compound; system; theory; remark; quadrupole coupling C_Q of ¹⁷O [MHz]
amorphous In-Ga-Zn-O (In:Ga:Zn = 4:2:3); O atom (bonded to 1 In and 2 Zn at 1.89 to 2.02 Å), pristine structure from quench run 1; r²SCAN with semicore states; "such values missed their lab check; a learned potential made the glass"; 4.73